Computed values

| compound | space group | method | result |
|---|---|---|---|
| CuPd6FeMn2 | I-4m2 | r2SCAN meta-GGA | lead of the best altermagnetic order over the best other 7.3 meV per magnetic atom; mean altermagnetic splitting 0.054 eV; largest altermagnetic splitting 0.34 eV; spin polarisation of a current along its best direction 2 % |
| Co2LiO4 | Imma | r²SCAN+U | lead of the best altermagnetic order over the best other 2.2 meV per magnetic atom; mean altermagnetic splitting 0.032 eV; largest altermagnetic splitting 0.20 eV |
| FeBr2 | Pnma | r²SCAN+U+rVV10 | lead of the best altermagnetic order over the best other 2.1 meV per magnetic atom |
| Fe3MnBaO7 | P2_1 | r²SCAN+U | lead of the best altermagnetic order over the best other 29.7 meV per magnetic atom; mean altermagnetic splitting 0.001 eV; largest altermagnetic splitting 0.02 eV |
| ZnMnO2 | Pna21 | PBE+U | lead of the best altermagnetic order over the best other 12.6 meV per magnetic atom; mean altermagnetic splitting 0.013 eV; largest altermagnetic splitting 0.10 eV |
| RbLiMn2P2 | P4/nmm | r²SCAN+rVV10 | lead of the best altermagnetic order over the best other 0.6 meV per magnetic atom; mean altermagnetic splitting 0.061 eV; largest altermagnetic splitting 0.26 eV |